r2SCAN on HSE06 geometries gives the chlorine–fluorine complex (Cl_O–F_O) in baddeleyite (zirconium oxide) (charge -1, spin 1/2, on the O site with 3 Zr at a mean 2.09 Å and the O site with 3 Zr at a mean 2.09 Å, about C1 symmetry, nucleus: Zr with 5 O at 2.11 to 2.27 Å, 1 F at 2.35 Å and 1 Cl at 2.41 Å, 4.52 Å from the atom with the most spin) (remark: not checked against measurements; this charge is never the stable one) a ⁹¹Zr nuclear quadrupole coupling constant (NQCC) of -39.6 MHz.